Computed values

Task: estimate the r2SCAN+U result for Y7Cu16MnO32 (C2, no. 5).
Answer: energy of formation -1.8 eV/atom

Q: What does DFT-r2SCAN give for LaNi2Ge3 (I4/mmm, no. 139)?
A: The energy of formation is -0.6 eV/atom.